Simulation summary

When oxygen vacancy in 1:1:2 amorphous In-Ga-Zn oxide (In:Ga:Zn cation ratio) (average of 5 sites, O surrounded by 2 In + 2 Zn) is calculated with HSE06 hybrid DFT (remark: a learned potential made the glass; not checked against measurements; the RPA puts such levels lower in energy; some of its traps are shallow in r2SCAN, and may ionise in a larger cell), the trap depth below E_C of the (+2/0) level, after any downhill migration hop in each charge state is 0.23 eV. When H interstitial near the nitrided SiO2/4H-SiC interface on the polar (0001) and (000-1) faces (SiO2/C-face 4H-SiC(000-1) after nitridation, within the amorphous SiO2 layer 0.2 Å from interface 2, q = +1: bound to 1 N, q = -1: bound to 1 C) is calculated with HISS (remark: one site in one model; includes a wider rearrangement of the stack; its rebonding leaves an atom further out short of a bond; the same calculation in HSE06 missed its lab check), the U_eff (q = 0) is 0.00 eV.